Within PBEsol ΔSCF on r2SCAN+rVV10 geometries, a Cl atom (in Cl3MoO; bonded to Mo; one of 3 alike) of reacted MoOCl4 (split into Cl3MoO (on O) and Cl (on Si)) on amorphous SiO₂ with 4.1 F atoms/nm² (0.69 nm⁻² coverage) (remark: its lab check passed, but had no case like this; one small patch, and a learned potential made the glass; the surface is metastable, as it has a lower form; other products may be lower) is found to have a core-level Cl 2p3/2 binding energy (from the vacuum level of the adsorbate-free surface, calibrated to one measured line) of 205.20 eV.

Within PBEsol ΔSCF on r2SCAN+rVV10 geometries, a Cl atom (in Cl3Hf; bonded to Hf) of the adsorbed product of the step HfCl4 → HfCl3* + Cl* on Ru(0001) (clean surface) (0.99 nm⁻² coverage) (remark: its lab check passed, but had no case like this; the product may have lower forms) is found to have a core-level Cl 2p3/2 binding energy (from the Fermi level, calibrated to one measured line) of 198.70 eV.

A Cl atom (in CH3Cl2Si; bonded to Si, and to Al of the surface) of reacted SiMeCl3 (split into CH3Cl2Si (on Al and O) and Cl (on Al)) on bare α-Al2O3(0001) (coverage 0.73 per nm²) was studied in r2SCAN ΔSCF on r2SCAN+rVV10 geometries (remark: its lab check passed, but had no case like this; other products may be lower), where its core-level Cl 2p3/2 binding energy (from the vacuum level of the adsorbate-free surface, calibrated to one measured line) equals 205.61 eV.